rhombohedral CdPb(11-20) slab (R-3m, rhombohedral), 10.1 Å film; LDA; density of states within about 0.2 eV of the Fermi level 0.529 states/eV per atom
FeB-type MnB (Pnma), (001) surface, 6.2 Å film; r²SCAN; density of states within about 0.2 eV of the Fermi level 0.498 states/eV per atom; spin polarisation near the Fermi level -37.02 %; largest spin moment on one atom 3.375 μB
trigonal CoFeNi(11-20) slab (P3m1, trigonal), 4.9 Å film; GGA-PBEsol; density of states within about 0.2 eV of the Fermi level 1.257 states/eV per atom; spin polarisation near the Fermi level -68.12 %; largest spin moment on one atom 2.892 μB
BaCd2SbBi (P3m1); revPBE (remark: doubtful); density of states within about 0.2 eV of the Fermi level 0.055 states/eV per atom
trigonal CN₂Ti₃(10-10) slab (P-3m1, trigonal), 10.4 Å film; revPBE; density of states within about 0.2 eV of the Fermi level 0.381 states/eV per atom
NTi(110) slab, 7.5 Å film; GGA-PBE; density of states within about 0.2 eV of the Fermi level 0.516 states/eV per atom
Pt(111) slab, 20.5 Å film; GGA-PBEsol; density of states within about 0.2 eV of the Fermi level 1.848 states/eV per atom
tetragonal CuSe (P4/nmm, tetragonal); LDA (VWN); density of states within about 0.2 eV of the Fermi level 0.667 states/eV per atom; mean Fermi velocity 4.831 10⁵ m/s
trigonal Pt₃Se₄Te₂ (P3m1, trigonal), isolated sheet, 1 layer; LDA; density of states within about 0.2 eV of the Fermi level 0.285 states/eV per atom
rhombohedral NiPdSi₄(11-20) slab (R-3m, rhombohedral), 7.9 Å film; GGA-PBEsol; density of states within about 0.2 eV of the Fermi level 0.286 states/eV per atom
collapsed tetragonal As₂CaFe₂(100) slab, 7.9 Å film; LDA (remark: doubtful); density of states within about 0.2 eV of the Fermi level 1.095 states/eV per atom
bcc Fe(111) slab, 7.2 Å film; LDA; density of states within about 0.2 eV of the Fermi level 1.389 states/eV per atom; spin polarisation near the Fermi level 15.20 %; largest spin moment on one atom 2.589 μB
TiMo2VTe8 (Pm), sheet, 1 layer; LDA; density of states within about 0.2 eV of the Fermi level 0.564 states/eV per atom
orthorhombic C₅NbTa₂V₂(001) slab (Immm, orthorhombic), 7.7 Å film; revPBE; density of states within about 0.2 eV of the Fermi level 0.494 states/eV per atom
MoPt2-type Pt₂V; GGA-PBEsol; density of states within about 0.2 eV of the Fermi level 0.714 states/eV per atom; mean Fermi velocity 4.488 10⁵ m/s
tetragonal rutile O₂V(100) slab, 11.4 Å film; GGA-PBEsol (remark: doubtful); density of states within about 0.2 eV of the Fermi level 0.660 states/eV per atom
trigonal CSi₃(11-20) slab (P3m1, trigonal), 5.1 Å film; GGA-PBEsol; density of states within about 0.2 eV of the Fermi level 0.441 states/eV per atom
orthorhombic Br₂CoCrS₂ (Pmm2, orthorhombic), isolated sheet, 1 layer; LDA (remark: doubtful); density of states within about 0.2 eV of the Fermi level 0.279 states/eV per atom; spin polarisation near the Fermi level 19.54 %
orthorhombic C₃Ta₂V(001) slab (Immm, orthorhombic), 9.2 Å film; r²SCAN; density of states within about 0.2 eV of the Fermi level 0.493 states/eV per atom
YRe2 (P63/mmc), (10-10) surface, 4.7 Å film; AM05; density of states within about 0.2 eV of the Fermi level 0.942 states/eV per atom
monoclinic Cu₂N₂Sr(110) slab (P2/m, monoclinic), 5.0 Å film; GGA-PBE; density of states within about 0.2 eV of the Fermi level 0.749 states/eV per atom
Hf2ZrC3 (P-3m1), (10-10) surface, 11.3 Å film; GGA-PBEsol; density of states within about 0.2 eV of the Fermi level 0.480 states/eV per atom
beta-AlLi(110) slab (Fd-3m, cubic), 4.5 Å film; GGA-PBEsol; density of states within about 0.2 eV of the Fermi level 0.325 states/eV per atom
PdPt3 (Pm-3m); GGA-PBEsol; density of states within about 0.2 eV of the Fermi level 1.823 states/eV per atom; mean Fermi velocity 3.099 10⁵ m/s
tetragonal AuMn₂Ni(110) slab (P4/mmm, tetragonal), 8.3 Å film; GGA-PBE; density of states within about 0.2 eV of the Fermi level 0.536 states/eV per atom; largest spin moment on one atom 3.933 μB
orthorhombic PdPtSn₈(100) slab (C222, orthorhombic), 6.5 Å film; GGA-PBE; density of states within about 0.2 eV of the Fermi level 0.339 states/eV per atom
orthorhombic MoSi₂Ti(100) slab (Imm2, orthorhombic), 9.2 Å film; GGA-PBEsol; density of states within about 0.2 eV of the Fermi level 0.547 states/eV per atom
tetragonal AgAl₂NiRu(110) slab (I4mm, tetragonal), 8.4 Å film; GGA-PBEsol; density of states within about 0.2 eV of the Fermi level 0.459 states/eV per atom
Cu, slab cut parallel to the (0001) plane, about 14 Å thick, with Ag for the outermost Cu; GGA-PBE; density of states within about 0.2 eV of the Fermi level 0.294 states/eV per atom
GeAs (I4mm), (100) surface, 5.6 Å film; r²SCAN; density of states within about 0.2 eV of the Fermi level 0.476 states/eV per atom
NiAg2Cu2Al5 (Cm), (010) surface, 8.2 Å film; GGA-PBEsol (remark: doubtful); density of states within about 0.2 eV of the Fermi level 0.331 states/eV per atom
GaAlNAs (P3m1); GGA-PBE; density of states within about 0.2 eV of the Fermi level 0.144 states/eV per atom; mean Fermi velocity 4.063 10⁵ m/s